{"compound": "WTa2B6", "space_group": "R-3m", "system": "+2% axial strain along [11-20] at fixed cross-section", "method": "DFT-PBEsol", "computed VBM–CBM gap [eV]": 0.0}
{"compound": "Pt5NiRh4", "space_group": "P3m1", "method": "DFT-HSE06", "computed VBM–CBM gap [eV]": 0.0}
{"compound": "PdSe6Br2", "space_group": "P-1", "method": "B3LYP", "computed VBM–CBM gap [eV]": 1.8}
{"compound": "Ca2MgHg4Ga3", "space_group": "P-4m2", "system": "on the lattice of Ca2MgAu4Ga3", "method": "DFT-HSE06", "computed VBM–CBM gap [eV]": 0.0}
{"compound": "Al2GaScN4", "space_group": "C2/m", "method": "DFT-r2SCAN", "computed VBM–CBM gap [eV]": 2.3}
{"compound": "Sn2NiCoIn2", "space_group": "R3m", "system": "+0.8% isotropic strain within the (11-20) plane", "method": "DFT-PBEsol", "computed VBM–CBM gap [eV]": 0.0}
{"compound": "Cu7Al", "space_group": "P-6m2", "method": "BLYP", "computed VBM–CBM gap [eV]": 0.0}
{"compound": "Ba3In2O5Se", "space_group": "P4/mmm", "method": "SCAN0", "computed VBM–CBM gap [eV]": 2.5}
{"compound": "OsN3O3Br", "space_group": "P63mc", "method": "HISS", "computed VBM–CBM gap [eV]": 2.4}
{"compound": "InAl4As4Sb", "space_group": "I-4m2", "system": "at 4 GPa", "method": "DFT-HSE06", "computed VBM–CBM gap [eV]": 1.7}
{"compound": "SbAlPAs", "space_group": "Cm", "method": "SCAN+rVV10", "computed VBM–CBM gap [eV]": 0.0}
{"compound": "AlIrF6", "space_group": "R-3", "method": "evGW0@r2SCAN", "computed VBM–CBM gap [eV]": 7.1}